When high-temperature γ-disodium disilicate is calculated with PBE+D3(BJ), the theoretical min. direct gap is 4.170 eV.